Computed values

melt-quenched amorphous InGaZnO4 (quench rate 3 K/ps), In atom (neighbours O at 2.04, 2.11, 2.16 and 2.24 Å; H at 1.78 Å; nearest metal In at 3.09 Å; 1.78 Å from the defect) at interstitial H (charge -1; as H on metal; nearest metals In at 1.8 Å, Ga at 1.9 Å, Ga at 2.5 Å, Ga at 2.8 Å and In at 3.8 Å) by r²SCAN (remark: not checked against measurements; a learned potential made the glass; usually not the lowest form at this charge; includes a lasting rearrangement of the glass; without the cell's charged background, about 0.2 eV higher per unit of positive charge; with the core hole its sign may differ) -> initial-state indium 1s core-electron binding energy minus its mean value in the film without defects 0.05 eV, initial-state In 1s core-level shift (CLS) from the same atom's binding energy in the pristine structure -0.23 eV
amorphous In-Ga-O with In:Ga = 3:1, In atom (bonded to 5 O; 3.00 Å from the defect) at interstitial H (charge -1; as H on metal; nearest metals In at 1.8 Å, In at 2.0 Å, Ga at 2.8 Å, In at 3.0 Å and Ga at 3.7 Å) by r²SCAN (remark: not checked against measurements; a learned potential made the glass; usually not the lowest form at this charge; without the cell's charged background, about 0.2 eV higher per unit of positive charge; with the core hole its sign may differ) -> initial-state indium 1s core-electron binding energy minus its mean value in the film without defects 0.03 eV, initial-state In 1s core-level shift (CLS) from the same atom's binding energy in the pristine structure 0.07 eV